First-principles data

crystal, space group, system, method, result
tetragonal Hf2Ti2CN, "I-4m2, tetragonal", 1/1 superlattice, MACE-MPA-0 (machine-learned potential), c44 92.38 GPa; highest Γ-point phonon frequency of the simulation cell 585.1 cm^-1
trigonal AlBNAs, "P3m1, trigonal", -, MACE-MPA-0 (machine-learned potential), c44 58.86 GPa; highest Γ-point phonon frequency of the simulation cell 645.8 cm^-1
TaTiNb2C2, P3m1, 1 + 1 superlattice, PET-OMat-S (machine-learned potential), c44 53.06 GPa; isotropic Poisson ratio (VRH) 0.320; longitudinal wave velocity of the polycrystalline aggregate 5.873 km s⁻¹; polycrystalline transverse sound velocity 3.024 km s⁻¹; Θ_D (elastic) 418.9 K
rhombohedral MgZnSnSiO6, "R3, rhombohedral", 1/1 superlattice, MACE-MPA-0 (machine-learned potential), c44 98.37 GPa; highest Γ-point phonon frequency of the simulation cell 743.7 cm^-1; isotropic Poisson ratio (VRH) 0.280; longitudinal wave velocity of the polycrystalline aggregate 7.777 km s⁻¹; polycrystalline transverse sound velocity 4.302 km s⁻¹; Θ_D (elastic) 659.5 K
tetragonal AgCuAl, "I4mm, tetragonal", -, MACE-MPA-0 (machine-learned potential), c44 63.03 GPa; isotropic Poisson ratio (VRH) 0.394
PbSiGe2, P3m1, -, PET-OMAD-S (machine-learned potential), c44 22.05 GPa; highest Γ-point phonon frequency of the simulation cell 344.7 cm^-1
trigonal Nb2TiMoN4, "P-3m1, trigonal", 1/1 superlattice, MACE-MPA-0 (machine-learned potential), c44 141.1 GPa; isotropic Poisson ratio (VRH) 0.300; longitudinal wave velocity of the polycrystalline aggregate 8.637 km s⁻¹; polycrystalline transverse sound velocity 4.615 km s⁻¹; Θ_D (elastic) 702.9 K
tetragonal Ti2Pt2GeSi, "P-4m2, tetragonal", -, PET-MAD-S 1.6+D3(BJ) (machine-learned potential), c44 85.61 GPa; isotropic Poisson ratio (VRH) 0.322; longitudinal wave velocity of the polycrystalline aggregate 5.258 km s⁻¹; polycrystalline transverse sound velocity 2.693 km s⁻¹; Θ_D (elastic) 349.8 K
trigonal Y4AlGaN6, "P-3m1, trigonal", 1/1 superlattice, PET-OMAD-S (machine-learned potential), c44 73.43 GPa
trigonal ordered Hg0.5Zn0.5S, "P3m1, trigonal", -, Stillinger-Weber (force field), c44 22.93 GPa; highest Γ-point phonon frequency of the simulation cell 449.5 cm^-1
WMoS4, P-6m2, -, r2SCAN+rVV10, c44 15.78 GPa; isotropic Poisson ratio (VRH) 0.216
hexagonal TaNbCN, "P-6m2, hexagonal", 2/2 superlattice, PET-MAD-S 1.6 (machine-learned potential), c44 85.68 GPa
trigonal MgSn2I6, "P-31m, trigonal", -, PET-OMat-S+D3(BJ) (machine-learned potential), c44 15.72 GPa; highest Γ-point phonon frequency of the simulation cell 184.8 cm^-1; isotropic Poisson ratio (VRH) 0.333; longitudinal wave velocity of the polycrystalline aggregate 2.844 km s⁻¹; polycrystalline transverse sound velocity 1.422 km s⁻¹; Θ_D (elastic) 141.2 K
Hg4TeSSe2, P3m1, 1 + 1 superlattice, Stillinger-Weber (force field), c44 16.50 GPa; isotropic Poisson ratio (VRH) 0.348; longitudinal wave velocity of the polycrystalline aggregate 3.013 km s⁻¹; polycrystalline transverse sound velocity 1.455 km s⁻¹; Θ_D (elastic) 159.3 K
TiNbCu2Al4, P-4m2, -, PET-OMAD-S (machine-learned potential), c44 52.06 GPa; highest Γ-point phonon frequency of the simulation cell 367.2 cm^-1
rhombohedral Hf3CN, "R32, rhombohedral", -, MACE-MPA-0 (machine-learned potential), c44 88.45 GPa; highest Γ-point phonon frequency of the simulation cell 559.7 cm^-1
rhombohedral Al2Ga2SbAs3, "R3m, rhombohedral", -, SevenNet-0+D3(BJ) (machine-learned potential), c44 18.54 GPa; highest Γ-point phonon frequency of the simulation cell 347.5 cm^-1; isotropic Poisson ratio (VRH) 0.333; empirically predicted hardness H_V 3.418 GPa; longitudinal wave velocity of the polycrystalline aggregate 4.422 km s⁻¹; polycrystalline transverse sound velocity 2.214 km s⁻¹
Sc2AlGaN4, P3m1, 1 + 1 superlattice, DFT (PBEsol), c44 61.25 GPa
tetragonal La2SbF2Br, "P4mm, tetragonal", -, DFT (PBE), c44 11.19 GPa; highest Γ-point phonon frequency of the simulation cell 255.1 cm^-1
tetragonal NbW2CrAsP, "P4mm, tetragonal", 1/1 superlattice, PET-OMat-S (machine-learned potential), c44 91.19 GPa; highest Γ-point phonon frequency of the simulation cell 318.6 cm^-1
hexagonal TaWSe2S2, "P-6m2, hexagonal", 2/2 superlattice, rev-vdW-DF2, c44 11.74 GPa; highest Γ-point phonon frequency of the simulation cell 387.7 cm^-1
tetragonal WGeSi, "I4mm, tetragonal", -, MACE-MPA-0 (machine-learned potential), c44 140.4 GPa; highest Γ-point phonon frequency of the simulation cell 302.0 cm^-1
ZrMoN2, P-6m2, -, PET-MAD-S 1.6 (machine-learned potential), c44 142.3 GPa; highest Γ-point phonon frequency of the simulation cell 630.0 cm^-1
Pb2MnSe2Te, P3m1, -, PET-OMat-S (machine-learned potential), c44 25.88 GPa
TaNbC2, P-3m1, -, SevenNet-0 (machine-learned potential), c44 103.6 GPa; highest Γ-point phonon frequency of the simulation cell 636.4 cm^-1
HfSeS, P-3m1, 4 + 4 superlattice, PBE+D3(BJ), c44 13.49 GPa; isotropic Poisson ratio (VRH) 0.210
trigonal Ag2AlGaTe4, "P3m1, trigonal", 1/1 superlattice, PET-MAD-S 1.6 (machine-learned potential), c44 7.74 GPa
tetragonal Li2BiSbS4, "P4/mmm, tetragonal", 1/1 superlattice, MACE-MPA-0 (machine-learned potential), c44 25.53 GPa; isotropic Poisson ratio (VRH) 0.271; longitudinal wave velocity of the polycrystalline aggregate 4.744 km s⁻¹; polycrystalline transverse sound velocity 2.660 km s⁻¹; Θ_D (elastic) 319.4 K
hexagonal Mn2CuCoSn2, "P-6m2, hexagonal", -, PET-OMat-S (machine-learned potential), c44 23.91 GPa; highest Γ-point phonon frequency of the simulation cell 228.3 cm^-1; isotropic Poisson ratio (VRH) 0.429
trigonal InGaB2P2Sb2, "P3m1, trigonal", 1/1 superlattice, PET-MAD-S 1.6 (machine-learned potential), c44 33.21 GPa; isotropic Poisson ratio (VRH) 0.250; empirically predicted hardness H_V 7.458 GPa; longitudinal wave velocity of the polycrystalline aggregate 5.341 km s⁻¹; polycrystalline transverse sound velocity 3.083 km s⁻¹; Θ_D (elastic) 372.7 K
hexagonal AgAuTl2O4, "P-6m2, hexagonal", -, SevenNet-0 (machine-learned potential), c44 6.30 GPa; highest Γ-point phonon frequency of the simulation cell 572.3 cm^-1
tetragonal Fe2PtNi, "P4/mmm, tetragonal", -, EAM (force field), c44 85.29 GPa; highest Γ-point phonon frequency of the simulation cell 274.8 cm^-1; isotropic Poisson ratio (VRH) 0.388; longitudinal wave velocity of the polycrystalline aggregate 4.211 km s⁻¹; polycrystalline transverse sound velocity 1.800 km s⁻¹; Θ_D (elastic) 266.5 K